Calculated properties

| Compound | Symmetry | System | Functional | Remark | Result |
|---|---|---|---|---|---|
| an isolated pair of neutral Cd and Sn atoms | - | lowest electronic state found, classical scattering by the repulsive part of the potential, Sn striking Cd at rest, by laboratory energy | scalar-relativistic r2SCAN | not checked against measurements | nuclear stopping cross section (at 206 eV) 558 eV Å²; nuclear stopping cross section (at 617 eV) 1100 eV Å²; nuclear stopping cross section (at 2056 eV) 2040 eV Å²; nuclear stopping cross section (at 6168 eV) 3350 eV Å² |
| reaction SiCH3* → CH3* + Si* on Si-terminated tetragonal MoSi2(112) | - | - | optB88-vdW//rev-vdW-DF2 | not checked against measurements; the surface itself rearranges | reaction energy (each species adsorbed separately) -0.42 eV |
| Hf(HBr)(NH)/HfN(100) with mixed Hf/N termination | - | - | rev-vdW-DF2 | the program warned about an electronic state; a pose with a barely broken bond is lower; some starts fell apart, so it may be short-lived | N-H bond length within the adsorbate 1.02 Å |
| interstitial O in amorphous In-Ga-Zn-O with an In:Ga:Zn atomic ratio of 3:2:1 | - | at a site where it rests at charge 0 as a peroxide ion, with O bonded to Ga at 1.91 Å, In at 2.16 Å, and O bonded to Zn at 1.98 Å, Ga at 2.01 Å, Fermi level at the conduction band minimum, against ½O2 | DFT-r2SCAN | a learned potential made the glass; not checked against measurements, and a related check on crystals missed; a single hole may be bound too weakly; one site in one model | formation energy (charge -1) 0.18 eV |
| MoC | P-6m2 | Ru migration by the vacancy mechanism, on Mo's site, paired with a vacancy of Mo | HSE06 on r2SCAN geometries | not checked against measurements; a hybrid on so coarse a k-mesh is unreliable in a metal; activation energies built on it missed their lab check | migration barrier (along [001]) 3.41 eV |
| monoclinic HfO₂ | P2₁/c, No. 14 | Mn on the Hf site, charge +1, spin 2, about C1 symmetry, nucleus: O with 3 Hf at 2.14 to 2.19 Å, 2.87 Å from the atom with the most spin | DD-PBE0 on HSE06 geometries | the ground state is unsure | isotropic ¹⁷O hyperfine coupling a -11.9 MHz; axial ¹⁷O hyperfine coupling b (A∥ = a + 2b) -29.1 MHz; quadrupole coupling eQVzz/h of ¹⁷O -12.1 MHz; net spin on the atom (in its Voronoi cell) 0.739 electrons |
| (101)-oriented α-cristobalite SiO₂ with a single-silanol surface concentration of 4.9 × 10¹⁴ cm⁻² | - | O atom (in H3HfO3; bonded to H and Hf; accepting an H bond from O; one of 3 alike) of the adsorbed product of the step O-HfCl(OH)2* + H2O → O-Hf(OH)3* + HCl (earlier: HfCl4 binds at O-H and loses Cl as HCl, then H2O replaces the grafted group's Cl with OH, releasing HCl (twice)), coverage 0.61 per nm² | r2SCAN+rVV10 | the product may have lower forms | bond length O-H 0.96 Å; bond length O-Hf 1.99 Å; hydrogen-bond length from H to its acceptor (accepted from O) 1.77 Å; height above the adsorbate-free surface's top heavy atom 1.4 Å |
| vacuum-separated ZrO₂ (001) slab containing 8 cation planes and constructed from the non-centrosymmetric orthorhombic structure (space group Pca2_1) | - | polar axis c, with 1 × (F⁻ added on the positive face and O replaced by F on the negative face) per 27 Å² cell | r2SCAN+rVV10 | not checked against measurements | effective coordination number in cation layer 7 (counted from the polarization's positive face) 6.6; effective coordination number in cation layer 8 (counted from the polarization's positive face) 5.7 |
| gas-phase dissociation GeCl2(thf) → GeCl2 + THF | - | thf: tetrahydrofuran | PBE0-D3(BJ)//ωB97X-D3(BJ) | not checked against measurements | bond dissociation energy at 0 K 0.78 eV |
| wurtzite Al₀.₇₅Sc₀.₂₅N:O with 6.25% anion-site substitution and 2.08% of cation sites vacant for charge compensation | - | (0001) film at +2% biaxial strain, one quasi-random Al35Sc12N45O3 cell | DFT (LDA) | the same calculation in r2SCAN+rVV10 missed its lab check | optical permittivity perpendicular to c 5.04; optical permittivity along c 5.26 |
| cleavage of the RuHCl₂–Cl bond in gas-phase RuHCl₃ | - | - | ωB97M-V//ωB97X-D3(BJ) | not checked against measurements; a ground state's spin is unsure | bond dissociation energy at 0 K 2.38 eV |
| gas-phase reaction W(CO)4 → W(CO)3 + CO | - | - | a collision-limit estimate on r2SCAN-D4//PBE0-D3(BJ) | not checked against measurements | log10 of an upper bound on the high-pressure rate constant in s⁻¹ (200 °C) -4.9; log10 of an upper bound on the high-pressure rate constant in s⁻¹ (300 °C) -1.0; log10 of an upper bound on the high-pressure rate constant in s⁻¹ (400 °C) 1.8 |
| fourth intermediate in the aqueous cleavage of the Si-N bond of Si(NH2)2(OH)-N(SiH3)2 (a cluster model of silicon nitride) by HF | - | 3 further explicit waters, etchant at 1 mol/L, associative path; at this point: adduct | ωB97M-V/SMD//B3LYP-D4 | - | Si-N Wiberg bond order (bond to the leaving group) 0.46; intrinsic atomic orbital charge on the central Si 1.80 e; intrinsic atomic orbital charge on the leaving N -1.13 e; Si-F Wiberg bond order (new bond) 0.50 |
| bare RuAl (110) substrate | - | C atom (bonded to O and Co, and to 2 Ru and Al of the surface; one of 2 alike) of intact adsorbed Co(CO)3(NO), coverage 1.00 per nm² | r2SCAN on r2SCAN+rVV10 geometries | at best metastable, as a reacted form is lower | Bader charge of C (ground state) 0.34 e; Bader charge of C (with the core hole, counting its charge) -0.31 e; adsorbate's gain of Bader electrons with the core hole (which overstates the charge transfer) 1.05; range of the initial-state C 1s shifts over the like atoms (highest less lowest) 0.10 eV |
| amorphous In-Ga-O with In:Ga = 1:2 | - | Ga atom (neighbours O at 1.83, 1.93, 1.93 and 2.34 Å; H at 1.53 Å; nearest metal Ga at 3.00 Å; 1.53 Å from the defect) at an O vacancy holding one H (charge -1; as H on metal; the missing O was bonded to 1 In and 3 Ga; nearest metals In at 2.0 Å, Ga at 2.1 Å, Ga at 2.2 Å, Ga at 2.4 Å and Ga at 3.2 Å) | HSE06 on r2SCAN geometries | such values missed their lab check; a learned potential made the glass; metals trap two of the electrons, and in HSE06 such forms are almost never as stable as charge +1 | quadrupole coupling C_Q of ⁷¹Ga -36.8 MHz; field-gradient asymmetry η 0.25 |
| amorphous InGaZnO₄ cooled from the melt at 3 K/ps | - | O atom (bonded to 2 In and 2 Zn; 3.62 Å from the defect) at an O vacancy (charge 0; the missing O was bonded to 3 In; nearest metals In at 1.7 Å, In at 2.1 Å, In at 2.4 Å, Ga at 2.9 Å and Ga at 3.5 Å) | DFT-r2SCAN | such values missed their lab check; a learned potential made the glass; the sign means little, as η is near 1 | quadrupole coupling C_Q of ¹⁷O 2.68 MHz; field-gradient asymmetry η 0.90 |
| reaction Me-amd* → CH3NC(CH3)NCH2* + H* on Ir(111) | - | Me-amd: N,N'-dimethylacetamidinate | optB88-vdW//rev-vdW-DF2 | not checked against measurements | reaction energy (each species adsorbed separately) -0.25 eV |
| 2×1 reconstruction of the clean Si(001) surface | - | reaction PH3(g) → PH2* + H* (dissociative adsorption) at neighbouring atoms of two dimers in one row (bare Ge and bare Ge), 2.36 nm² cell | transition-state theory on RPBE//r2SCAN+rVV10 | r2SCAN+rVV10 missed its lab check on barriers; a higher saddle may lie on the way; the adsorbed state is at another site; the path was followed in a higher electronic state | log10 of the rate constant of crossing the barrier in s⁻¹ (from the adsorbed state, 400 °C) 4.9; log10 of the rate constant of crossing the barrier in s⁻¹ (from the adsorbed state, 600 °C) 6.6; log10 of the rate constant of crossing the barrier in s⁻¹ (from the adsorbed state, 800 °C) 7.7; log10 of the rate constant of crossing the barrier in s⁻¹ (from the adsorbed state, 1000 °C) 8.5 |
| bulk w-Zn₀.₆₇Mg₀.₃₃O | - | ordered alloy with zigzag chains of the rarer cation, stress-free | PBEsol on r2SCAN+rVV10 geometries | not checked against measurements | optical permittivity normal to (0001) 4.1 |
| Zr(NEtMe)4 adsorbed on Si(100)-(2×1), with one H on each dimer atom | - | coverage 0.42 per nm², intact | r2SCAN+rVV10 | - | shortest nonbonded distance from adsorbate Zr to surface H 3.24 Å; largest change in Zr-N bond length on adsorption 0.012 Å |
| zinc-blende InP | F-43m | Ta on In's site, neutral, 2 unpaired electrons, 1e20 defects/cm³ | HSE06 (partly with r2SCAN force constants) + T-matrix and Boltzmann transport | the same calculation in r2SCAN missed its lab check; leaves out scattering by the defect's spin or reorientation; from a small supercell, whose images affect the defect strongly | lattice thermal conductivity at 300 K (with only the defect's mass change) 38.2 W/(m K); lattice thermal conductivity at 300 K (with only the defect's force-constant change) 47.3 W/(m K) |
| amorphous mixed oxide of indium, gallium and zinc in the atomic proportions 3:1:1 | - | Zn atom (bonded to 4 O; 2.74 Å from the defect) at an O vacancy holding one H (charge +1; as H on metal; the missing O was bonded to 1 In and 3 Zn; nearest metals In at 2.0 Å, Zn at 2.1 Å, Zn at 2.2 Å, Zn at 2.7 Å and Zn at 3.2 Å) | DFT-r2SCAN | not checked against measurements; a learned potential made the glass; without the cell's charged background, about 0.2 eV higher per unit of positive charge; with the core hole its sign may differ | initial-state Zn 1s binding-energy shift (relative to its element's mean in the defect-free film) 0.23 eV; initial-state Zn 1s binding-energy shift (relative to the same atom without the defect) 0.09 eV |
| L12 Al3Zr(111) with 7.8 O atoms per nm², deposited at random and annealed | - | mean of 2 samples, 116 Å² surface cell | LAK + Boltzmann transport | the same calculation in r2SCAN missed its lab check on pure metals; a wider cell would probably scatter more | diffuseness 1 - p of electron scattering (share of drift momentum lost, 0 if specular) 0.622; added resistivity times thickness per surface of a thick film 10.93 μΩ cm nm |
| initially adsorbate-free β-Ga₂O₃(010) surface in a rearranged configuration, carrying adsorbed H at 10.2/nm² | - | reaction H(g) → H(surface), 1.37 nm² cell | RPBE//r2SCAN+rVV10 | not checked against measurements; a rebuilt layer, which a real surface needn't reach | mean reaction energy (from zero up to this coverage) -2.58 eV |